First-principles data

DFT (r2SCAN) run on intermetallic HfPd3 (Pm-3m) finished: density of electronic states g(E) within roughly 0.4 eV on either side of the Fermi level = 0.388 states/eV per atom
hybrid DFT (HSE06) run on ZnCdSi2SbP3 (P1), P = 6 GPa finished: atomic volume = 20.6 Å3/atom
rMS-RPBEl run on ZnIn2GeO6 (R3) finished: E_form = -1.37 eV atom⁻¹
DFT (r2SCAN) run on LaSrPSe (R3m), biaxially strained by +0.8% in the (0001) plane finished: computed direct band gap = 1.586 eV